DFT results

clean RuAl(110) slab, surface Ru atom (bonded to 6 Al and 4 Ru, and to N of the adsorbate; 0.2 Å above the adsorbate-free surface's top heavy atom) beside intact adsorbed N2O, θ = 1.00 nm⁻² / PBEsol ΔSCF on r²SCAN+rVV10 geometries (remark: its lab check passed, but had no case like this; at best metastable, as a reacted form is lower) / EB(Ru 3d5/2) − EB(substrate Ru 3d5/2) 0.72 eV